[PET-MAD-S 1.6 (machine-learned potential)] Al2GaYN4 (No. 156): energy of formation = -1.25 eV per atom
[LDA] InScYN3 (No. 8) (remark: doubtful: it includes the strain energy of another functional's geometry): energy of formation = -1.47 eV per atom
[r2SCAN] InGa4Sb5 (Imm2) (remark: doubtful: it includes the strain energy of another functional's geometry): energy of formation = -0.22 eV per atom
[PBE] HfTi3O8 (P-4m2): energy of formation = -3.18 eV per atom